First-principles data

[PBEsol ΔSCF on r2SCAN+rVV10 geometries] clean Al(111), surface Al atom (bonded to 4 Al, and to C of the adsorbate; 0.4 Å above the adsorbate-free surface's top heavy atom; one of 2 alike) beside the adsorbed product of the step Et* → CH2=CH2* + H* (earlier: Et is adsorbed alone), coverage 0.91 per nm² (remark: its lab check passed, but had no case like this; the product may have lower forms): Al 2p3/2 binding energy (referenced to the Fermi level, calibrated to one measured line) = 72.66 eV, ΔBE(Al 2p3/2) vs. the substrate peak = 0.02 eV